First-principles data

HiPr-amd adsorbed on Al/Cu-terminated η2-CuAl(001) (axes b < c < a), HiPr-amd: N,N'-diisopropylacetamidine | detailed balance with unit sticking on rev-vdW-DF2 (remark: this method missed its lab check on binding energies) | log10 k_des(200 °C) in s⁻¹: 0.0 | log10 k_des(300 °C) in s⁻¹: 3.5 | log10 k_des(400 °C) in s⁻¹: 6.0
CH3CH(CH3)OH adsorbed on Pt(111) | detailed balance with unit sticking on optB88-vdW//rev-vdW-DF2 (remark: the same calculation in rev-vdW-DF2 missed its lab check on binding energies) | log10 k_des(200 °C) in s⁻¹: 8.4 | log10 k_des(300 °C) in s⁻¹: 9.7 | log10 k_des(400 °C) in s⁻¹: 10.6
cyclo[C(CO)CHCHCHCH]* on Rh(100) | detailed balance with unit sticking on r2SCAN+rVV10//rev-vdW-DF2 (remark: the same calculation in rev-vdW-DF2 missed its lab check on binding energies) | log10 k_des(200 °C) in s⁻¹: -28.4 | log10 k_des(300 °C) in s⁻¹: -20.2 | log10 k_des(400 °C) in s⁻¹: -14.5
adsorbed SiCl3N(CH3)2 on Si/Ti-terminated Ti5Si3(0001) | detailed balance with unit sticking on optB88-vdW//rev-vdW-DF2 (remark: the same calculation in rev-vdW-DF2 missed its lab check on binding energies; the program warned about an electronic state; some starts fell apart, so it may be short-lived) | log10 k_des(200 °C) in s⁻¹: 7.1 | log10 k_des(300 °C) in s⁻¹: 9.1 | log10 k_des(400 °C) in s⁻¹: 10.4
Al(CH3)2F adsorbed on Al-terminated NiAl(100) | detailed balance with unit sticking on optB88-vdW//rev-vdW-DF2 (remark: the same calculation in rev-vdW-DF2 missed its lab check on binding energies; some starts fell apart, so it may be short-lived) | log10 k_des(200 °C) in s⁻¹: -2.6 | log10 k_des(300 °C) in s⁻¹: 0.8 | log10 k_des(400 °C) in s⁻¹: 3.1
AlCpCl2 adsorbed on Al/Cu-terminated θ-CuAl2(101) | detailed balance with unit sticking on optB88-vdW//rev-vdW-DF2 (remark: the same calculation in rev-vdW-DF2 missed its lab check on binding energies) | log10 k_des(200 °C) in s⁻¹: -0.9 | log10 k_des(300 °C) in s⁻¹: 2.2 | log10 k_des(400 °C) in s⁻¹: 4.3
adsorbed CH3CHNCH3 on Co/Si-terminated CoSi2(110) | detailed balance with unit sticking on RPBE//rev-vdW-DF2 (remark: the same calculation in rev-vdW-DF2 missed its lab check on binding energies) | log10 k_des(200 °C) in s⁻¹: 12.3 | log10 k_des(300 °C) in s⁻¹: 13.2 | log10 k_des(400 °C) in s⁻¹: 13.9
Al(CH3CH(CH2)CH3)2F on Al-terminated Ni2Al3(10-11) | detailed balance with unit sticking on rev-vdW-DF2 (remark: this method missed its lab check on binding energies) | log10 k_des(200 °C) in s⁻¹: -3.9 | log10 k_des(300 °C) in s⁻¹: 0.1 | log10 k_des(400 °C) in s⁻¹: 2.8
Co(acac)3 on Co(0001), acac: acetylacetonate | detailed balance with unit sticking on rev-vdW-DF2 (remark: this method missed its lab check on binding energies) | log10 k_des(200 °C) in s⁻¹: -7.3 | log10 k_des(300 °C) in s⁻¹: -2.3 | log10 k_des(400 °C) in s⁻¹: 1.2
AlH3(N(CH3)3) adsorbed on Al/Ru-terminated RuAl(110) | detailed balance with unit sticking on r2SCAN+rVV10//rev-vdW-DF2 (remark: the same calculation in rev-vdW-DF2 missed its lab check on binding energies; the slab's lower magnetic state isn't used) | log10 k_des(200 °C) in s⁻¹: -26.4 | log10 k_des(300 °C) in s⁻¹: -18.8 | log10 k_des(400 °C) in s⁻¹: -13.6
SiCl3CH3 adsorbed on the NiSi (010) facet terminated by nickel and silicon (b axis shortest, c axis longest) | detailed balance with unit sticking on optB88-vdW//rev-vdW-DF2 (remark: the same calculation in rev-vdW-DF2 missed its lab check on binding energies) | log10 k_des(200 °C) in s⁻¹: 11.0 | log10 k_des(300 °C) in s⁻¹: 11.8 | log10 k_des(400 °C) in s⁻¹: 12.3
C2H2/C54-TiSi2(131) (Si/Ti-terminated, axis convention a < b < c) | detailed balance with unit sticking on RPBE//rev-vdW-DF2 (remark: the same calculation in rev-vdW-DF2 missed its lab check on binding energies) | log10 k_des(200 °C) in s⁻¹: -6.0 | log10 k_des(300 °C) in s⁻¹: -1.9 | log10 k_des(400 °C) in s⁻¹: 0.9